[r2SCAN+rVV10 with HSE06 band edges] FeAl6(001)/NaN3(11-20) interface (remark: this method failed a lab check: a barrier's change between two metals on one substrate): n-type barrier height = 1.93 eV, p-type barrier height = 3.31 eV
[r2SCAN+rVV10 with HSE06 band edges] Ta(110) on LiYF4(101) (scheelite structure): n-type barrier height = 3.46 eV
[r2SCAN+rVV10 with HSE06 band edges] PtTe/single-layer GeS junction (remark: this method failed a lab check: a barrier's change between two contacts, against spectra): n-type barrier height = 1.547 eV, p-type barrier height = 0.852 eV
[r2SCAN+rVV10 with HSE06 band edges] Fddd TiSi2(111) on P63mc AlN(10-10) (remark: this method failed a lab check: a barrier's change between two metals on one substrate): n-type barrier height = 2.32 eV, p-type barrier height = 3.33 eV